Computed values

HSE06 ΔSCF on r²SCAN+rVV10 geometries predicts that a surface In atom (bonded to 3 P, and to F of the adsorbate; 0.3 Å below the adsorbate-free surface's top heavy atom) beside reacted ClF3 (split into Cl (on In and P), 2 × F (on In) and F (on P)) on bare, unpassivated (110) InP (θ = 0.68 nm⁻²) (remark: its lab check passed, but had no case like this; other products may be lower) has an In 3d5/2 binding energy shift relative to the substrate peak of 0.18 eV.